| formula | space group | method | result |
|---|---|---|---|
| ScNi3Si2 | P6/mmm | r²SCAN | Sc 3d orbital occupancy per atom 1.9; normalized first moment of the occupied Sc 3d projected density of states about E$_{F}$ -2.45 eV; Ni 3d orbital occupancy per atom 8.9; normalized first moment of the occupied Ni 3d projected density of states about E$_{F}$ -2.63 eV; Si 3p orbital occupancy per atom 3.1; normalized first moment of the occupied Si 3p projected density of states about E$_{F}$ -4.55 eV |
| monoclinic La$_{2}$RuAgIn | P2$_{1}$/m | r²SCAN | minimum Ru–In interatomic distance 2.72 Å; minimum La–Ru interatomic distance 2.80 Å; minimum Ag–In interatomic distance 2.90 Å |
| Sr2AgWO6 | C2/m | r²SCAN | ratio of bulk modulus to shear modulus 3.05; P-wave velocity V$_{P}$ 4.87 km/s; transverse elastic wave velocity v$_{t}$ 2.32 km/s; Debye-averaged speed of sound 2.61 km/s; T$_{Debye}$ 324 K; κ$_{ph}$,min 0.92 W m⁻¹ K⁻¹ |
| triclinic Ac$_{2}$BiIrO$_{8}$ | P$\bar{1}$ | r²SCAN | Bi 6s orbital occupancy per atom 1.1; normalized first moment of the occupied Bi 6s projected density of states about the VBM -9.02 eV; Bi 6p orbital occupancy per atom 1.1; normalized first moment of the occupied Bi 6p projected density of states about the VBM -4.47 eV; Ac 6d orbital occupancy per atom 1.0; normalized first moment of the occupied Ac 6d projected density of states about the VBM -3.06 eV |
| C5H5NICl | P21/m | r2SCAN+rVV10 | minimum H–N interatomic distance 1.05 Å; minimum C–H interatomic distance 1.08 Å; minimum C–N interatomic distance 1.34 Å; minimum C–Cl interatomic distance 1.71 Å; minimum H–I interatomic distance 2.37 Å |
| monoclinic silver indium diphosphate | P2$_{1}$/c | r²SCAN | stiffness coefficient c$_{44}$ 59.8 GPa; stiffness coefficient c$_{55}$ 27.3 GPa; stiffness coefficient c$_{66}$ 37.6 GPa; stiffness coefficient c$_{15}$ -0.7 GPa; stiffness coefficient c$_{25}$ -9.8 GPa; stiffness coefficient c$_{35}$ -0.7 GPa |
| monoclinic Mn$_{2}$Pt$_{3}$Ga | C2/m | r²SCAN | Ga 4p orbital occupancy per atom 2.5; normalized first moment of the occupied Ga 4p projected density of states about E$_{F}$ -4.57 eV |
| orthorhombic Mg$_{2}$NiPdAs$_{2}$ | Ibam | r²SCAN | minimum Ni–As interatomic distance 2.42 Å; minimum Pd–As interatomic distance 2.63 Å; minimum Mg–As interatomic distance 2.67 Å |
| Ti5MnRh4 | P4/mmm | r²SCAN | formation enthalpy -0.70 eV/atom |
| AlCl4 | P-1 | r2SCAN+rVV10 | m$_{e}$* at 12° from the (100) plane normal 11 m_e |
| C4H9CuNO3 | P21/c | HSE06 | computed band gap 4.12 eV |
| Pt6AgAuB2 | P6/mmm | r²SCAN | optical dielectric constant (real part, 633 nm) -10; ε″(633 nm) 15 |
| orthorhombic barium titanium sulfide | Pnma | r²SCAN | m$_{h}$* along a 0.93 m_e; m$_{h}$* along c 0.98 m_e; m$_{h}$* (∥ b) 1.8 m_e |
| Na2TlInSe4 | I-4 | HSE06 | computed band gap 1.85 eV |
| monoclinic AuRhSe$_{4}$ | C2/m | r²SCAN | average partial charge on gold by Bader partitioning 0.05 e; average partial charge on rhodium by Bader partitioning 0.32 e; average partial charge on selenium by Bader partitioning -0.09 e |
| rhombohedral BaPdAg$_{2}$In$_{4}$ | R$\bar{3}$m | r²SCAN | absorption cross section per unit volume of a small sphere in water from 400 to 700 nm 18 μm²/μm³; absorption cross section per unit volume of a small sphere in water from 700 to 1350 nm 5.1 μm²/μm³ |
| orthorhombic Ti$_{12}$SnSb$_{3}$ | Pmmm | r²SCAN | average QTAIM atomic volume of Ti 14.3 Å³; average QTAIM atomic volume of Sn 28.5 Å³; average QTAIM atomic volume of Sb 29.0 Å³ |
| triclinic C$_{16}$H$_{12}$Br$_{2}$CuN$_{8}$ | P$\bar{1}$ | r2SCAN+rVV10 | net magnetization 0.03 μB per atom |
| tetragonal CaY$_{2}$GeC | P4/mmm | r²SCAN | average volume per atom 22.6 A^3/atom |
| Hf2Zr8MnSb5 | I422 | r²SCAN | N(E$_{F}$) with SOC 0.68 per eV per atom |
| orthorhombic Ba$_{2}$BiCuS$_{5}$ | Cmc2$_{1}$ | r2SCAN+rVV10 | normalized first moment of the occupied Cu 3d projected density of states about E$_{F}$ -3.07 eV; S 3p orbital occupancy per atom 5.0; normalized first moment of the occupied S 3p projected density of states about E$_{F}$ -1.95 eV |
| cubic Hf$_{2}$RuPd | Fm$\bar{3}$m | r²SCAN | reflectance (λ = 450 nm) 38 %; reflectance (λ = 550 nm) 36 %; reflectance (λ = 633 nm) 51 %; reflectance (λ = 650 nm) 55 % |
| rhombohedral C$_{9}$H$_{18}$AgClN$_{6}$S$_{3}$ | R3c | r2SCAN+rVV10 | electron density-of-states effective mass 6.6 m_e; CB effective density of states at 300 K 4.2e+20 cm⁻³; energy difference between the first and second conduction bands 0.00 eV; hole eff. mass 1.6 m_e; m$_{dh}$* 6.2 m_e; effective DOS N$_{v}$ (T = 300 K) 3.9e+20 cm⁻³ |
| rhombohedral Na$_{2}$AgBiBr$_{6}$ | R3 | r2SCAN+rVV10 | in-plane electron effective mass m*$_{ab}$ 1.1 m_e; m$_{e}$* along c 0.55 m_e |